orthorhombic ordered Sc0.6Al0.4N in Immm was studied in LDA, where its energy of formation equals -2.00 eV/atom.

monoclinic ordered Sr0.5Ca0.5O2 in C2 was studied in WC (remark: doubtful: it includes the strain energy of another functional's geometry), where its energy of formation equals -2.01 eV/atom.

Within LDA, TiIrCoAl in F-43m is found to have an energy of formation of -0.84 eV/atom.

trigonal RbKLiRhH6 in P3m1 was studied in PBEsol, where its energy of formation equals -0.43 eV/atom.

monoclinic Ba2SrPbSe4 in P2/m was studied in PBEsol, where its energy of formation equals -1.68 eV/atom.

Within LDA, tetragonal Fe8Co2GaSn in I4/mmm (remark: doubtful: it includes the strain energy of another functional's geometry) is found to have an energy of formation of 0.11 eV/atom.

trigonal BaMgPd2Ag2 in P-3m1 was studied in r²SCAN, where its energy of formation equals -0.31 eV/atom.

Within RPA@r2SCAN, MoNi2 in P6/mmm is found to have an energy of formation of -0.01 eV/atom.

Within MS1, tetragonal Ti2MoAl in P4/mmm is found to have an energy of formation of -0.35 eV/atom.

Within r²SCAN, tetragonal Cs2RuO2Cl4 in I4/mmm is found to have an energy of formation of -1.46 eV/atom.

Within r2SCAN+rVV10, BaPbO3 in C2/m is found to have an energy of formation of -1.87 eV/atom.

Within r²SCAN, trigonal BaMg2P2O8 in P-3 is found to have an energy of formation of -2.94 eV/atom.

Within r²SCAN, orthorhombic VGe2 in Fddd is found to have an energy of formation of -0.09 eV/atom.

Ba4SbBiO in I4mm was studied in PBEsol, where its energy of formation equals -1.54 eV/atom.

Within r²SCAN, Mg6AgGa2 in P-62m is found to have an energy of formation of -0.15 eV/atom.

Within LDA, rhombohedral RbIrS2 in R-3m is found to have an energy of formation of -0.93 eV/atom.

Within HSE06, trigonal CdP2 in P-3m1 (remark: doubtful: it includes the strain energy of another functional's geometry) is found to have an energy of formation of 0.10 eV/atom.

hexagonal Lu4C2SbAs in P-6m2 was studied in LAK (remark: doubtful: it includes the strain energy of another functional's geometry), where its energy of formation equals -0.78 eV/atom.

Al4NAsSb2 in R3m was studied in PET-OMAD-S (machine-learned potential), where its energy of formation equals -0.12 eV/atom.

LaLu2NO2 in P-3m1 was studied in PBEsol, where its energy of formation equals -2.65 eV/atom.

Within PET-MAD-S 1.6 (machine-learned potential), cotunnite-type CaF2 is found to have an energy of formation of -4.23 eV/atom. In the lab, CaF2 (fluorite, Fm-3m) shows a formation enthalpy of -1219.6 kJ/mol (298 K).

Within PBEsol, hexagonal NbMoCN in P-6m2 is found to have an energy of formation of -0.52 eV/atom.

Within r²SCAN, Mo2Si in P-3m1 is found to have an energy of formation of -0.02 eV/atom.

InGa5Te3Se3 in Cm was studied in HSE06+D3(BJ), where its energy of formation equals -0.50 eV/atom.

Within MACE-MPA-0 (machine-learned potential), rhombohedral Ba2LaRuO6 in R-3 (remark: not the ground state) is found to have an energy of formation of -2.52 eV/atom.

Within LDA, tetragonal ordered Hf0.5Zr1.5Zn in P4mm is found to have an energy of formation of -0.16 eV/atom.

Cs2ZnSiTe4 in I-42m was studied in r2SCAN+SOC, where its energy of formation equals -0.75 eV/atom.

CuTaN2 in I41/amd was studied in PBEsol, where its energy of formation equals -0.57 eV/atom.

Within HSE06, Sc2ZrGaN in P4/mmm (remark: doubtful: it includes the strain energy of another functional's geometry) is found to have an energy of formation of -1.16 eV/atom.

Hg2Ge2P3Sb in C2 was studied in HSE06, where its energy of formation equals 0.02 eV/atom.

Within PET-OMat-S (machine-learned potential), Ba3Sr3Se2Te4 in C2 is found to have an energy of formation of -1.84 eV/atom.

Within vdW-DF3-opt1, trigonal CsCaLaI6 in P312 (remark: doubtful: it relaxed to a cell whose proportions differ from the given one's by over 8%) is found to have an energy of formation of -1.90 eV/atom.